First-principles data

NiSbTe (P2_1/c) / r2SCAN / reflectance (450 nm): 57 % / reflectance (550 nm): 57 % / reflectance (633 nm): 56 % / reflectance (650 nm): 56 %
YAu2Zn4 (P4_2/mnm) / r2SCAN / reflectance (450 nm): 63 % / reflectance (550 nm): 62 % / reflectance (633 nm): 64 % / reflectance (650 nm): 64 %
HfZrNiP (P2_1/m) / r2SCAN / reflectance (450 nm): 43 % / reflectance (550 nm): 42 % / reflectance (633 nm): 46 % / reflectance (650 nm): 46 %
Mn3Rh4Si (I4/mmm) / r2SCAN / reflectance (450 nm): 46 % / reflectance (550 nm): 50 % / reflectance (633 nm): 54 % / reflectance (650 nm): 55 %
Sc4CuGaO (Cmcm) / r2SCAN / reflectance (450 nm): 49 % / reflectance (550 nm): 52 % / reflectance (633 nm): 55 % / reflectance (650 nm): 55 %
YCu4P3 (P4/nmm) / r2SCAN / reflectance (450 nm): 49 % / reflectance (550 nm): 49 % / reflectance (633 nm): 47 % / reflectance (650 nm): 47 %
Mg4PdPt3 (R-3m) / r2SCAN / reflectance (450 nm): 64 % / reflectance (550 nm): 64 % / reflectance (633 nm): 68 % / reflectance (650 nm): 68 %
Sc2Hf6Zr (C2/m) / r2SCAN / reflectance (450 nm): 51 % / reflectance (550 nm): 54 % / reflectance (633 nm): 56 % / reflectance (650 nm): 56 %
Y3Pd2Au (P4/mmm) / r2SCAN / reflectance (450 nm): 30 % / reflectance (550 nm): 44 % / reflectance (633 nm): 60 % / reflectance (650 nm): 62 %
La2Cu3Si3 (Amm2) / r2SCAN / reflectance (450 nm): 45 % / reflectance (550 nm): 46 % / reflectance (633 nm): 46 % / reflectance (650 nm): 46 %
Zr2Al4C5 (R-3m) / r2SCAN / reflectance (450 nm): 22 % / reflectance (550 nm): 33 % / reflectance (633 nm): 46 % / reflectance (650 nm): 45 %
VNi4Pt (F-43m) / r2SCAN / reflectance (450 nm): 66 % / reflectance (550 nm): 70 % / reflectance (633 nm): 69 % / reflectance (650 nm): 70 %
Mg2CuGa3 (Pmm2) / r2SCAN / reflectance (450 nm): 72 % / reflectance (550 nm): 75 % / reflectance (633 nm): 75 % / reflectance (650 nm): 74 %
CaNiZn11 (C2/m) / r2SCAN / reflectance (450 nm): 67 % / reflectance (550 nm): 67 % / reflectance (633 nm): 64 % / reflectance (650 nm): 64 %
Ti2Fe3 (I4/mmm) / r2SCAN / reflectance (450 nm): 50 % / reflectance (550 nm): 50 % / reflectance (633 nm): 52 % / reflectance (650 nm): 52 %
Sc3IrZn3Ge2 (P-62m) / r2SCAN / reflectance (450 nm): 50 % / reflectance (550 nm): 42 % / reflectance (633 nm): 51 % / reflectance (650 nm): 51 %
NiZn4 (I4/m) / r2SCAN / reflectance (450 nm): 62 % / reflectance (550 nm): 64 % / reflectance (633 nm): 64 % / reflectance (650 nm): 64 %
ScTiP (P4/nmm) / r2SCAN / reflectance (450 nm): 40 % / reflectance (550 nm): 45 % / reflectance (633 nm): 42 % / reflectance (650 nm): 41 %
LaPt2Ga2 (I4/mmm) / r2SCAN / reflectance (450 nm): 39 % / reflectance (550 nm): 44 % / reflectance (633 nm): 57 % / reflectance (650 nm): 58 %
ScRu4Sn6 (I-42m) / r2SCAN / reflectance (450 nm): 49 % / reflectance (550 nm): 45 % / reflectance (633 nm): 44 % / reflectance (650 nm): 43 %
La3MgIr2 (Ibam) / r2SCAN / reflectance (450 nm): 38 % / reflectance (550 nm): 40 % / reflectance (633 nm): 51 % / reflectance (650 nm): 53 %
Ca2Cu2SbP (P-6m2) / r2SCAN / reflectance (450 nm): 48 % / reflectance (550 nm): 51 % / reflectance (633 nm): 49 % / reflectance (650 nm): 48 %
Zr2O (P42/mnm) / r2SCAN / reflectance (450 nm): 49 % / reflectance (550 nm): 47 % / reflectance (633 nm): 48 % / reflectance (650 nm): 48 %
CrRh2O6 (P-31m) / r2SCAN / reflectance (450 nm): 29 % / reflectance (550 nm): 30 % / reflectance (633 nm): 26 % / reflectance (650 nm): 25 %
Mg7In3 (C2/m) / r2SCAN / reflectance (450 nm): 84 % / reflectance (550 nm): 86 % / reflectance (633 nm): 85 % / reflectance (650 nm): 85 %
SnS (P63mc) / r2SCAN+rVV10 / reflectance (450 nm): 36 % / reflectance (550 nm): 37 % / reflectance (633 nm): 34 % / reflectance (650 nm): 33 %
Mg2ZnAl2 (P4/mbm) / r2SCAN / reflectance (450 nm): 78 % / reflectance (550 nm): 78 % / reflectance (633 nm): 77 % / reflectance (650 nm): 76 %
Hf2Zr3Rh (Cmmm) / r2SCAN / reflectance (450 nm): 53 % / reflectance (550 nm): 56 % / reflectance (633 nm): 60 % / reflectance (650 nm): 61 %
TiFeCuSn (F-43m) / r2SCAN / reflectance (450 nm): 46 % / reflectance (550 nm): 45 % / reflectance (633 nm): 44 % / reflectance (650 nm): 44 %
Fe2Co4AlSi (R-3m) / r2SCAN / reflectance (450 nm): 58 % / reflectance (550 nm): 64 % / reflectance (633 nm): 55 % / reflectance (650 nm): 53 %
LaAl4 (I4/mmm) / r2SCAN / reflectance (450 nm): 64 % / reflectance (550 nm): 57 % / reflectance (633 nm): 60 % / reflectance (650 nm): 60 %
Pd12CuAl3 (P4/mmm) / r2SCAN / reflectance (450 nm): 58 % / reflectance (550 nm): 63 % / reflectance (633 nm): 64 % / reflectance (650 nm): 63 %